Calculated properties

At the r²SCAN-D4//ωB97X-D3(BJ) level, gaseous CHClI2 (name: chlorodiiodomethane) (remark: not checked against measurements; not a one-electron transition, so may not be a spectrum's first strong band) shows an E(neutral) − E(anion) at the optimised anion geometry (weakly bound fragments) of 3.22 eV.

According to PBE0-D3(BJ)//ωB97X-D3(BJ), gaseous MnMe(CO) (name: carbonyl(methyl)manganese) (remark: not checked against measurements) has an anion vertical detachment energy of 0.62 eV.

At the PBE0-D3(BJ)//ωB97X-D3(BJ) level, gaseous IrO2F2 (name: difluorodioxoiridium) (remark: not checked against measurements; the double hybrid and the other functionals disagree) shows an anion vertical detachment energy of 5.00 eV.

At the CCSD(T)//ωB97X-D3(BJ) level, gaseous Ni(O)H (name: hydridooxonickel) (remark: not checked against measurements) shows an anion vertical detachment energy of 2.99 eV.

At the B2GP-PLYP-D3(BJ)//ωB97X-D3(BJ) level, gaseous NbI (name: niobium monoiodide) (remark: not checked against measurements; a ground state's spin is unsure; probably a little low, as the bonds to iodine come out too short) shows an anion vertical detachment energy of 1.24 eV.

At the ωB97M-V//ωB97X-D3(BJ) level, gaseous 1,2,4,5-C6H2F4 (name: 1,2,4,5-tetrafluorobenzene) (remark: not checked against measurements; the ion is at best metastable) shows an anion vertical detachment energy of 0.29 eV.

At the PBE0-D3(BJ)//ωB97X-D3(BJ) level, gaseous GeH2(PMe3) (name: dihydrido(trimethylphosphine)germanium) (remark: not checked against measurements; the ion is at best metastable) shows an E(neutral) − E(anion) at the optimised anion geometry (weakly bound fragments) of 1.37 eV.

According to PBE0-D3(BJ)//ωB97X-D3(BJ), gaseous FeI2(CO)2 (name: dicarbonyldiiodoiron) (remark: not checked against measurements; probably a little low, as the bonds to iodine come out too short) has an anion vertical detachment energy of 3.21 eV.

At the ωB97M-V//ωB97X-D3(BJ) level, gaseous Ru(allyl)2 (name: bis(allyl)ruthenium) (remark: not checked against measurements) shows an anion vertical detachment energy of 1.26 eV.

At the ωB97M-V//ωB97X-D3(BJ) level, gaseous S2F2 (name: disulfur difluoride) (remark: not checked against measurements) shows an anion vertical detachment energy of 3.22 eV.

At the r²SCAN-D4//ωB97X-D3(BJ) level, gaseous ZrCp (name: (cyclopentadienyl)zirconium) (remark: not checked against measurements) shows an anion vertical detachment energy of 0.64 eV.

At the ωB97M-V//ωB97X-D3(BJ) level, gaseous CF3CF=CH2 (name: 2,3,3,3-tetrafluoropropene) (remark: not checked against measurements; the ion is at best metastable) shows an anion vertical detachment energy of 0.58 eV.

At the r²SCAN-D4//ωB97X-D3(BJ) level, gaseous CoCp(CO)(N2) (name: carbonyl(cyclopentadienyl)(dinitrogen)cobalt) (remark: not checked against measurements; the double hybrid and the other functionals disagree; the ion is at best metastable) shows an anion vertical detachment energy of 1.45 eV.

At the CCSD(T)//ωB97X-D3(BJ) level, gaseous IrCl3Br (name: bromotrichloroiridium) (remark: not checked against measurements) shows an anion vertical detachment energy of 4.69 eV.

According to B2GP-PLYP-D3(BJ)//ωB97X-D3(BJ), gaseous Ru(CO)3(tBu-dad) (name: tricarbonyl(1,4-di-tert-butyl-1,4-diazabutadiene)ruthenium) (remark: not checked against measurements) has an anion vertical detachment energy of 1.37 eV.

According to B2GP-PLYP-D3(BJ)//ωB97X-D3(BJ), gaseous RhI2 (name: rhodium diiodide) (remark: not checked against measurements; probably a little low, as the bonds to iodine come out too short) has an anion vertical detachment energy of 3.70 eV.

At the r²SCAN-D4//ωB97X-D3(BJ) level, gaseous W(PH3) (name: (phosphine)tungsten) (remark: not checked against measurements) shows a vertical detachment energy of the rearranged anion of 1.17 eV.

According to B2GP-PLYP-D3(BJ)//ωB97X-D3(BJ), gaseous ZrBr (name: zirconium monobromide) (remark: not checked against measurements; spin-contaminated) has an anion vertical detachment energy of 1.16 eV.

At the ωB97M-V//ωB97X-D3(BJ) level, gaseous LuI (name: lutetium monoiodide) (remark: not checked against measurements; includes a large, rough spin-orbit shift; more diffuse functions might bind the anion more; probably a little low, as the bonds to iodine come out too short) shows an anion vertical detachment energy of 0.27 eV.

According to CCSD(T)//ωB97X-D3(BJ), gaseous LaI2 (name: lanthanum diiodide) (remark: not checked against measurements; probably a little low, as the bonds to iodine come out too short) has an anion vertical detachment energy of 1.70 eV.

At the ωB97M-V//ωB97X-D3(BJ) level, gaseous HONO (name: nitrous acid) (remark: not checked against measurements) shows an anion vertical detachment energy of 0.96 eV.

At the CCSD(T)//ωB97X-D3(BJ) level, gaseous BH2(OH2) (name: aquadihydridoboron) (remark: not checked against measurements) shows an E(neutral) − E(anion) at the optimised anion geometry (weakly bound fragments) of 2.70 eV.

At the B2GP-PLYP-D3(BJ)//ωB97X-D3(BJ) level, gaseous CrOCl2 (name: dichlorooxochromium) (remark: not checked against measurements) shows an anion vertical detachment energy of 4.09 eV.

According to CCSD(T)//ωB97X-D3(BJ), gaseous VI4 (name: vanadium tetraiodide) (remark: not checked against measurements; a large triples correction; spin-contaminated; probably a little low, as the bonds to iodine come out too short) has an anion vertical detachment energy of 3.89 eV.

At the ωB97M-V//ωB97X-D3(BJ) level, gaseous CrO2Cl (name: chlorodioxochromium) (remark: not checked against measurements; spin-contaminated) shows an anion vertical detachment energy of 4.03 eV.

According to ωB97M-V//ωB97X-D3(BJ), gaseous CH2=CHCN (name: acrylonitrile) (remark: not checked against measurements; more diffuse functions might bind the anion more; the ion is at best metastable) has an anion vertical detachment energy of 0.13 eV.

At the B2GP-PLYP-D3(BJ)//ωB97X-D3(BJ) level, gaseous BiI (name: bismuth monoiodide) (remark: not checked against measurements; a ground state's spin is unsure; probably a little low, as the bonds to iodine come out too short) shows an anion vertical detachment energy of 1.68 eV.

At the B2GP-PLYP-D3(BJ)//ωB97X-D3(BJ) level, gaseous NiH (name: nickel monohydride) (remark: not checked against measurements; a ground state's spin is unsure; spin-contaminated; an electronic state is unsure) shows an anion vertical detachment energy of 0.65 eV.

According to B2GP-PLYP-D3(BJ)//ωB97X-D3(BJ), gaseous AlH(OH2) (name: aquahydridoaluminium) (remark: not checked against measurements) has an E(neutral) − E(anion) at the optimised anion geometry (weakly bound fragments) of 0.53 eV.

According to CCSD(T)//ωB97X-D3(BJ), gaseous CoH2Cl (name: chlorodihydridocobalt) (remark: not checked against measurements) has an anion vertical detachment energy of 3.49 eV.

At the PBE0-D3(BJ)//ωB97X-D3(BJ) level, gaseous P(SH) (name: (sulfanyl)phosphorus) (remark: not checked against measurements) shows an anion vertical detachment energy of 1.32 eV.

According to ωB97M-V//ωB97X-D3(BJ), gaseous RhCp(PH3) (name: (cyclopentadienyl)(phosphine)rhodium) (remark: not checked against measurements) has an anion vertical detachment energy of 1.20 eV.